| Crystal | Symmetry | System | Theory | Seebeck coefficient (1e+18 cm⁻³ doping, 600 K) [uV/K] | Seebeck coefficient (1e+19 cm⁻³ doping, 600 K) [uV/K] | Seebeck coefficient (1e+20 cm⁻³ doping, 600 K) [uV/K] | Seebeck coefficient (1e+21 cm⁻³ doping, 600 K) [uV/K] |
|---|---|---|---|---|---|---|---|
| Ba2CaSeO6 | Fm-3m | electrons | HSE06 + spin-orbit coupling | -498 | -302 | -129 | -69 |
| Tl3VO4 | Imm2 | electrons | HSE06 + spin-orbit coupling | -717 | -519 | -324 | -144 |
| Ca₂YNbO₆ | P2₁/c, No. 14 | mobile holes (h⁺) | HSE06 + spin-orbit coupling | 827 | 629 | 430 | 232 |
| InGeO₃ | P3̄1m, No. 162 | mobile holes (h⁺) | HSE06 + spin-orbit coupling | 668 | 470 | 278 | 121 |